First-principles data

When the (0001) surface of Au2CuZn4 in R-3m (20.4 Å film) is calculated with r2SCAN+SOC (remark: doubtful), the work function Φ is 4.26 eV.
When an isolated sheet of bismuth telluride in R3m, No. 160 (2-layer slab) is calculated with r2SCAN+D3(BJ), the EA is 4.44 eV. Experiment gives Bi2Te3 (R-3m) an electron affinity of 5.2 eV.
We ran hybrid DFT (HSE06) on Ga substituting for Si in MnFeSi2 in Fm-3m (1 in 16) and found that its density of states within about 0.4 eV of the Fermi energy is 0.599 states/eV per atom.
We ran r2SCAN+D4+SOC on the (010) surface of BaTeI in Immm (16.2 Å film) (remark: doubtful: it includes the strain energy of another functional's geometry) and found that its surface formation energy is 0.19 J/m^2.
We ran hybrid DFT (HSE06) on the ilmenite nickel titanate (11-20) surface in R-3, No. 148 (d_slab = 7.5 Å) (remark: not the ground state) and found that its largest on-site spin moment is 1.742 μB.
When silver niobate in P2_1/c, No. 14 is calculated with DFT (r2SCAN) (remark: doubtful), the harmonic average of the effective mass of holes over crystal directions is 2.133 m_0.
We ran DFT (PBEsol) on a (001) film of Pt2NiCu3 (about 11 Å thick (on the ordered crystal's own axes), with Ru for the outermost Cu) and found that its mean nearest-neighbour distance is 2.557 Å, its vertical distance between the top and bottom atoms is 9.171 Å and its shortest interatomic distance between a substituted site and the remainder of the film is 2.546 Å.
We ran DFT (PBEsol) on YLuHf4C3N3 in P2/m and found that its density of states within about 0.4 eV of the Fermi energy is 0.163 states/eV per atom and its enthalpy of mixing ΔH_mix from the P2/m end members Y2Hf4C3N3 and Lu2Hf4C3N3 is 11.06 meV/atom.
When a neutral H_i center in Mg10LaPd2 in P-1, No. 2 (26 atoms per supercell) is calculated with AM05, the density of states within about 0.4 eV of the Fermi energy is 0.481 states/eV per atom.
When a sheet of PdTa2Te6 in C2/m (2 layers) is calculated with r2SCAN+rVV10, the work function Φ is 4.85 eV.
When the cubic dizirconium carbide (001) surface (d_slab = 7.0 Å) is calculated with DFT-LDA, the work function Φ is 3.23 eV.
We ran MS0 on a neutral F_i center in ordered Cd0.375Hg0.125Zn0.5S in Pm, No. 6 (relative to the pure elements, supercell of 32 atoms) (remark: doubtful: it includes the strain energy of another functional's geometry) and found that its defect formation energy is -1.03 eV.